Calculated properties

Q: What does LDA give for NbMo3S8 in P-6m2 (+1.5% uniaxial strain along [0001])?
A: The density of states within about 0.4 eV of the Fermi energy is 0.189 states/eV per atom.

Task: estimate the PBE result for ordered Sn1.5Ge0.5C in Cmc2_1.
Answer: density of states within about 0.4 eV of the Fermi energy 0.116 states/eV per atom

Q: What does PBEsol give for VTi5O10 in Amm2 (+2% biaxial strain parallel to (001))?
A: The density of states within about 0.4 eV of the Fermi energy is 0.645 states/eV per atom, the electron spin polarization in an energy window around E_F is 43.22 %, the largest single-site spin moment (m_max) is 1.567 μ_B, the ΔE vs. the undeformed cell is 5.749 meV atom⁻¹ and the mean biaxial stress (tension positive) is 3.790 GPa.

Task: estimate the PBEsol result for CdMnO4 in Imma (pressurized to 9 GPa).
Answer: density of states within about 0.4 eV of the Fermi energy 0.143 states/eV per atom, electron spin polarization in an energy window around E_F -10.68 % and largest single-site spin moment (m_max) 2.613 μ_B

Q: What does r²SCAN+rVV10 give for NbW2MoS8 in Pmm2?
A: The density of states within about 0.4 eV of the Fermi energy is 0.215 states/eV per atom.

Task: estimate the rSCAN result for Ti2HfCN2 in P3m1.
Answer: density of states within about 0.4 eV of the Fermi energy 0.331 states/eV per atom

Task: estimate the PBEsol result for Ni3O4 in Fd-3m (remark: doubtful).
Answer: density of states within about 0.4 eV of the Fermi energy 0.508 states/eV per atom and largest single-site spin moment (m_max) 1.022 μ_B

Q: What does PBE+D3(BJ) give for WAsBr in P-3m1?
A: The density of states within about 0.4 eV of the Fermi energy is 0.206 states/eV per atom and the relative energy E_rel (reference: P63mc ordering) is 16.89 meV atom⁻¹.